HSE06 run on Sc2Te3 (C2/m), (010) surface, 18.2 Å film finished: mean NN distance = 2.866 Å, separation of the film's two opposite outermost atomic planes = 16.68 Å, shortest nearest-neighbor distance = 2.776 Å
r2SCAN run on (100) La₄In₂O surface (I4/mmm), 12.2 Å film finished: mean NN distance = 2.854 Å, separation of the film's two opposite outermost atomic planes = 10.35 Å, shortest nearest-neighbor distance = 2.446 Å
HSE06 run on CrAsTe (Pca21), (100) surface, 6.3 Å film finished: mean NN distance = 2.519 Å, separation of the film's two opposite outermost atomic planes = 4.696 Å, shortest nearest-neighbor distance = 2.458 Å
r2SCAN run on (010) ordered InAs₀.₂Sb₀.₈ surface (Cm), 4.6 Å film finished: mean NN distance = 2.719 Å, separation of the film's two opposite outermost atomic planes = 3.110 Å, shortest nearest-neighbor distance = 2.594 Å
PBEsol run on (100) NaFe₂Sb₂ surface (I4/mmm), 3.5 Å film finished: mean NN distance = 2.583 Å, separation of the film's two opposite outermost atomic planes = 2.795 Å, shortest nearest-neighbor distance = 2.299 Å
r2SCAN run on (112̄0) SrMgNiGa surface (R3m), 4.2 Å film finished: mean NN distance = 2.561 Å, separation of the film's two opposite outermost atomic planes = 2.498 Å, shortest nearest-neighbor distance = 2.281 Å
r2SCAN run on (0001) Mg₄NiCu₂ surface (R3̄m), 14.0 Å film finished: mean NN distance = 2.596 Å, separation of the film's two opposite outermost atomic planes = 12.27 Å, shortest nearest-neighbor distance = 2.553 Å
PBEsol run on Sc₂Se, (100) film, about 7 Å thick, with In for the outermost Sc finished: mean NN distance = 2.677 Å, vertical height h between the lowest and highest atoms = 6.696 Å, separation between a replacement atom and the closest atom in the rest of the thin film = 2.967 Å
r2SCAN run on (111) body-centered cubic strontium surface, 10.8 Å film finished: mean NN distance = 4.035 Å, separation of the film's two opposite outermost atomic planes = 9.628 Å, shortest nearest-neighbor distance = 4.013 Å
r2SCAN run on ZrSb (Cmcm), (010) surface, 15.6 Å film finished: mean NN distance = 2.903 Å, separation of the film's two opposite outermost atomic planes = 14.06 Å, shortest nearest-neighbor distance = 2.846 Å
PBEsol run on KBaBi, (11-20) film, about 12 Å thick, with Rb for the outermost K finished: mean NN distance = 3.513 Å, vertical height h between the lowest and highest atoms = 9.394 Å, separation between a replacement atom and the closest atom in the rest of the thin film = 3.863 Å
r2SCAN run on (112̄0) RbPbTlBr₆ surface (P312), 11.3 Å film finished: mean NN distance = 2.806 Å, separation of the film's two opposite outermost atomic planes = 11.18 Å, shortest nearest-neighbor distance = 2.566 Å
r2SCAN run on YNi2Sb2 (P4/nmm), (100) surface, 4.4 Å film finished: mean NN distance = 2.571 Å, separation of the film's two opposite outermost atomic planes = 3.122 Å, shortest nearest-neighbor distance = 2.523 Å
r2SCAN run on (100) β-molybdenum digermanide surface (I4/mmm), 8.2 Å film finished: mean NN distance = 2.632 Å, separation of the film's two opposite outermost atomic planes = 6.665 Å, shortest nearest-neighbor distance = 2.559 Å
r2SCAN run on (112̄0) CrMo₂CN₂ surface (P6̄m2), 5.6 Å film finished: mean NN distance = 1.997 Å, separation of the film's two opposite outermost atomic planes = 4.153 Å, shortest nearest-neighbor distance = 1.873 Å
r2SCAN run on (100) Sc₂ZrAl₅ surface (I4/mmm), 4.1 Å film finished: mean NN distance = 2.833 Å, separation of the film's two opposite outermost atomic planes = 2.752 Å, shortest nearest-neighbor distance = 2.742 Å
HSE06 run on SrO3 (Aea2), (100) surface, 11.7 Å film finished: mean NN distance = 1.694 Å, separation of the film's two opposite outermost atomic planes = 10.38 Å, shortest nearest-neighbor distance = 1.419 Å
r2SCAN run on (100) MgAuZn₂ surface (I4̄m2), 8.1 Å film finished: mean NN distance = 2.707 Å, separation of the film's two opposite outermost atomic planes = 6.379 Å, shortest nearest-neighbor distance = 2.670 Å
HSE06 run on (001) calcium hexafluorotitanate surface (Fm3̄m), 12.3 Å film finished: mean NN distance = 1.903 Å, separation of the film's two opposite outermost atomic planes = 11.96 Å, shortest nearest-neighbor distance = 1.769 Å
r2SCAN run on (110) CaPtP surface (P2₁3), 8.7 Å film finished: mean NN distance = 2.490 Å, separation of the film's two opposite outermost atomic planes = 7.874 Å, shortest nearest-neighbor distance = 2.267 Å
r2SCAN run on (100) Ni₆SnTe₂ surface (I4mm), 7.5 Å film finished: mean NN distance = 2.458 Å, separation of the film's two opposite outermost atomic planes = 6.660 Å, shortest nearest-neighbor distance = 2.352 Å
r2SCAN run on (110) Mg₂Zn₃Ga₄ surface (Fmmm), 6.6 Å film finished: mean NN distance = 2.656 Å, shortest nearest-neighbor distance = 2.437 Å
r2SCAN run on (100) Sc₄Ru₃Co surface (I4/mmm), 6.7 Å film finished: mean NN distance = 2.704 Å, separation of the film's two opposite outermost atomic planes = 4.536 Å, shortest nearest-neighbor distance = 2.675 Å
HSE06 run on (101̄0) K₂Pb₂Ge₂O₇ surface (P3̄), 15.0 Å film finished: mean NN distance = 1.963 Å, separation of the film's two opposite outermost atomic planes = 13.21 Å, shortest nearest-neighbor distance = 1.685 Å